First-principles data

[r2SCAN+rVV10//rev-vdW-DF2] SiClF2 adsorbed on Si-terminated tetragonal WSi2(112) (remark: the same calculation in rev-vdW-DF2 missed its lab check): energy of formation from HF(g), SiH4(g), HCl(g) and H2(g) = -4.54 eV
[PBE0-D3(BJ)//ωB97X-D3(BJ)] the gas-phase dissociative ionization e⁻ + GeMe(CF3) → GeMe + CF3⁺ + 2 e⁻ (remark: not checked against measurements): thermochemical threshold Eth(0 K) = 11.73 eV
[r2SCAN] polar orthorhombic HfO2 (space group 29) with cation-site Ca at 3.12% and compensating O vacancies on 1.56% of the O sublattice, (001) film at 0% biaxial strain, one quasi-random Hf31CaO63 cell, uniform polarization reversal through the tetragonal structure (remark: the same calculation in r2SCAN+rVV10 missed its lab check; real films switch at far lower fields): theoretical intrinsic coercivity from the steepest slope of the polarization-reversal path, forward = 16.0 MV/cm, intrinsic switching field from the maximum slope of the energy path, backward = 12.7 MV/cm
[HSE06 (partly with r2SCAN force constants) + T-matrix and Boltzmann transport] 3C-silicon carbide in F-43m, tantalum-on-carbon substitution (Ta_C), charge +1, Ta relaxed off the site, no free-carrier scattering, 1e20 defects/cm³ (remark: the same calculation in r2SCAN missed its lab check on dopants that give free carriers; the defect's scattering is probably a little low; may not be converged in the phonon mesh; from a small supercell, whose images affect the defect strongly): kL (T = 200 K) = 155 W m-1 K-1, kL (T = 400 K) = 113 W m-1 K-1, kL (T = 600 K) = 90.0 W m-1 K-1
[LAK on r2SCAN geometries] amorphous In-Ga-Zn-O (In:Ga:Zn = 2:2:1), In atom (bonded to 5 O at 2.12 to 2.18 Å), defect-free, quenched sample 1 (remark: such values missed their lab check, which had only other elements; a learned potential made the glass): indium-115 quadrupolar coupling C_Q = 292 MHz
[CCSD(T)//ωB97X-D3(BJ)] gaseous WBr2, name: tungsten dibromide (remark: not checked against measurements): vertical ionization potential = 8.01 eV, adiabatic IP = 7.84 eV, vertical EA = 1.89 eV
[r2SCAN] amorphous In-Ga-Zn-O (In:Ga:Zn = 5:1:6), H atom (of a hydroxyl; nearest O at 1.001 and 1.63 Å; its O has Zn at 2.06 Å (which has 4 O), Zn at 2.11 Å (4 O), In at 2.25 Å (6 O)) at interstitial H (charge +1; as a hydroxyl; nearest metals Zn at 2.4 Å, Zn at 2.5 Å, In at 2.5 Å, Zn at 2.5 Å and Ga at 2.6 Å) (remark: such values missed their lab check, which had only other elements; a learned potential made the glass): ²H quadrupolar coupling constant (C_Q) = 0.188 MHz, quadrupolar asymmetry = 0.07
[transition-state theory on HSE06-D3(BJ)//r2SCAN+rVV10] a-SiO2 with 4.1 OH groups per nm² after chemisorption of Ru(PhEt)(Et-chd) at a surface O-H site to form O-Ru(PhEt)(Et-chd·H)*, reaction Ru(PhEt)(Et-chd·H)* + H2 → Ru(Et-chd·H)(H2)* + PhEt, 1.45 nm² cell, gas at 10 Pa (remark: not checked against measurements; a lower path may exist; from a constrained structure, not a true saddle; one patch of a glass that a learned potential made; the precursor's own reaction is doubtful; the slab has a lower form; with estimated vibrations): lg(k/s⁻¹) for the reaction starting from the adsorbed state, 250 °C = -6.8
[r2SCAN] interstitial fluorine at the commensurate Ti(0001)/Al3Sc(111) interface, one solute atom per 0.87 nm², matched at 1:4 surface cells, rotated by 0°, Ti strained by -1.6% and -1.6% (remark: this method missed its lab check; an idealized interface, with no sites tried inside the Ti; the conductor would break within itself first): Rice-Wang ΔW_sep per solute, solute retained on the cleaved Ti surface (< 0 embrittling) = -2.13 eV, areal change in interface separation energy caused by the solute, solute left on the Ti surface = -0.39 J m⁻²
[transition-state theory on optB88-vdW//r2SCAN+rVV10] Cu2O(100) slab with 5.6 bridge-bonded OH per nm² (native Cu oxide model), MoCl5 adsorbed on a full inhibitor layer of bis(dimethylamino)dimethylsilane (bound by SiMe2(NMe2)2 + H* → SiC4H12N* + C2H7N; 1.4 per nm²), 1.43 nm² cell, gas at 10 Pa (remark: not checked against measurements; with estimated vibrations): log₁₀ of the equilibrium fractional surface coverage of the undissociated molecule at 400 °C, reactions excluded = -0.1
[PBE0-D3(BJ)//ωB97X-D3(BJ)] the gas-phase dissociative electron attachment e⁻ + CBr2I → CBrI + Br⁻ (remark: not checked against measurements): thermochemical threshold Eth(0 K) = -0.66 eV
[r2SCAN] the Σ11 (113)[1-10] symmetric tilt grain boundary in rock-salt TiN (remark: not checked against measurements): grain boundary energy per unit area = 2.696 J m⁻², area-normalised excess volume = 1.03 Å